Calculations on ordered CuCNSe₀.₅S₀.₅ [#6] with HISS+SOC (remark: doubtful: it includes the strain energy of another functional's geometry) yield a ΔE_mix vs. R3m CuCNS and R3m CuCNSe of 1.817 meV per atom.
With TPSS, we obtain for ordered CuCNSe₀.₂₅S₀.₇₅ [#160] (remark: doubtful: it includes the strain energy of another functional's geometry) a ΔE_mix vs. R3m CuCNS and R3m CuCNSe of 1.457 meV per atom.